{"compound": "PbMn4Se2Te3", "space_group": "I-4m2", "method": "r²SCAN", "crystal density [g/cm^3]": 5.032, "mean nearest-neighbor separation [Å]": 2.690, "unit-cell edge length a [Å]": 4.444, "unit cell dimension c [Å]": 32.34, "Mn-site bond length averaged over the 4 nearest neighbours [Å]": 2.669}
{"compound": "Cd5CrNi2O8", "space_group": "P4/mmm", "method": "HSEsol", "net magnetization [μB/atom]": 0.39}
{"compound": "Pb2ZnReO6", "space_group": "I4/m", "method": "OFR2", "density of states N(E) averaged over approximately E_F ± 0.2 eV [states/eV per atom]": 0.347, "near-E_F spin polarization [%]": 71.02, "maximum spin magnetic moment on a single atom [μB]": 0.758}
{"compound": "Rb3AlF6", "space_group": "I4/mmm", "system": "on the lattice of Cs3AlF6", "method": "rSCAN", "computed minimum direct band gap [eV]": 5.678}
{"compound": "Sr2NiO4", "space_group": "Fd-3m", "method": "optB88-vdW", "maximum spin magnetic moment on a single atom [μB]": 1.964}
{"compound": "CO2", "space_group": "Pnma", "method": "DD-RSH-CAM", "computed energy gap [eV]": 12.48}
{"compound": "BaZrNi2Sb2", "space_group": "R3m", "system": "in the CaZrNi2Sb2 lattice", "method": "r²SCAN", "computed minimum direct band gap [eV]": 0.777}
{"compound": "RbLiTeBr4Cl2", "space_group": "C2", "method": "r²SCAN", "formation energy per atom [eV per atom]": -1.26}